At the r2SCAN level, Au-site Ga (GaAu) in MnAu2 in I4/mmm, no. 139 (1 in every 18 substituted) shows a mean density of states in a window of roughly ±0.4 eV centred on E_F of 0.278 states/eV per atom, a spin polarization near E_F of -2.05 % and a largest local spin magnetic moment μ_spin of 4.179 μB.
According to LDA, TiNbN2 in I41/amd, no. 141 has a mean density of states in a window of roughly ±0.4 eV centred on E_F of 0.477 states/eV per atom.
According to LDA, neutral antisite Pt on the Ge sublattice (PtGe) in Pt6Ge2Si in P31m, no. 157 (27 atoms per supercell) has a mean density of states in a window of roughly ±0.4 eV centred on E_F of 0.399 states/eV per atom.
At the PBEsol level, BiRuO3 in R3c (remark: doubtful) shows a mean density of states in a window of roughly ±0.4 eV centred on E_F of 0.624 states/eV per atom.
According to PBE, Nb-site W (WNb) (3-fold site) in Nb3C2I in P-3m1, no. 164 (x_W = 16.7%) has a mean density of states in a window of roughly ±0.4 eV centred on E_F of 0.503 states/eV per atom.
At the r2SCAN level, a neutral In-on-Ag antisite (next to 12 Ag) in Ag3In in P-3m1 (36-atom cell) shows a mean density of states in a window of roughly ±0.4 eV centred on E_F of 0.296 states/eV per atom.
According to r2SCAN, PdNiSi2 in P21/m, no. 11 has a mean density of states in a window of roughly ±0.4 eV centred on E_F of 0.300 states/eV per atom.
At the r2SCAN+rVV10 level, Fe-site Zn (ZnFe) (site 1 of 2) in Fe2CoPt2Ni3 in C2/m, no. 12 (x_Zn = 12.5%) shows a mean density of states in a window of roughly ±0.4 eV centred on E_F of 0.564 states/eV per atom, a spin polarization near E_F of -49.31 %, a total magnetic moment per cell of 41.06 μB and a largest local spin magnetic moment μ_spin of 3.297 μB.